Simulation summary

Q: What does DFT (r2SCAN) give for the (001) surface of CaGa2S4 [Fddd] (ending in half a plane of Ca over S)?
A: The average surface formation energy is 0.47 J m-2 and the tensile surface stress averaged over both faces and all in-plane directions is -0.5 N/m.

Task: estimate the hybrid DFT (HSE06) result for CdC<sub>10</sub>N<sub>2</sub>H<sub>8</sub>I<sub>2</sub>(061) surface [Cmmm] (outermost layer 2 H (out of CdC<sub>2</sub>N<sub>2</sub>H<sub>4</sub>), subsurface 2 H, half a plane of C<sub>8</sub>I<sub>2</sub>, CdC<sub>2</sub>N<sub>2</sub>H<sub>2</sub> (out of CdC<sub>2</sub>N<sub>2</sub>H<sub>4</sub>) and 2 H, from the bulk band edges).
Answer: E<sub>vac</sub> − E<sub>VBM</sub> 5.65 eV

Q: What does r²SCAN+U give for SrCrF<sub>4</sub>(100) surface [I4/mcm] (outermost layer 2 F, subsurface SrCr, from the bulk band edges)?
A: The E<sub>vac</sub> − E<sub>VBM</sub> is 5.49 eV.

Q: What does r²SCAN with HSE06 band edges give for a substitutional Ni impurity at the Ga site (NiGa) in GaP (remark: further charges may be stable)?
A: The 0–0 transition energy for electron capture starting from charge state 0 is 1.60 eV, the d<sub>FC</sub> (electron capture, initial charge state 0) is 0.22 eV, the ⟨ħω⟩ (e⁻ capture, initial q = 0) is 28 meV, the lower bound on the Huang–Rhys factor S for electron capture in charge state 0 is 7.7, the classical CC-diagram barrier to nonradiative electron trapping by a defect of charge 0 is 2.19 eV and the E<sub>em</sub> (radiative e⁻ capture, initial charge 0) is 1.38 eV.

Q: What does r²SCAN+rVV10 with HSE06 band edges give for a substitutional Re impurity at the W site (ReW) in ordered W<sub>0.5</sub>Mo<sub>0.5</sub>S<sub>2</sub> [Cmm2] (in the growth limit that most favours this defect) (remark: further charges may be stable)?
A: The defect formation energy at mid-gap is 0.70 eV.

Task: estimate the hybrid DFT (HSE06) result for Sr3Sb2Te2S4 [R-3m].
Answer: computed monolayer band gap 1.70 eV

Q: What does r²SCAN+rVV10 with HSE06 band edges give for a vacancy on the Cd sublattice (VCd) in CsHoCdTe<sub>3</sub> [Cmcm]?
A: The free-to-bound emission linewidth at 300 K (electron capture in charge state -1) is 0.40 eV.

Task: estimate the hybrid DFT (HSE06) result for RbGdTe<sub>4</sub>(001) surface [P4/nbm] (outermost layer half a plane of Rb, subsurface 2 Te, from the bulk band edges) (remark: The ionisation energy lies outside the usual range, so it may be wrong).
Answer: conduction band minimum below the vacuum level 0.80 eV